formula	space group	method	result
magnesium nickel palladium telluride (MgNi₂Pd₉Te₂)	#99	PBEsol	volume per atom 15.5 Å3/atom
nickel cobalt scandium fluoride (NiCoScF₇)	#2	r²SCAN+U	ρ 4.08 g/cc; signed distance to the hull of all other phases (positive above) 39 meV/atom